r²SCAN gives F at the Σ9 (114)[1-10] symmetric tilt grain boundary in fcc Rh (substituting for Rh 0.7 Å from the boundary plane, one solute atom per 1.23 nm²) (remark: this method missed its lab check) a segregation energy from a substitutional site in bulk Rh (negative if bound) of -0.87 eV.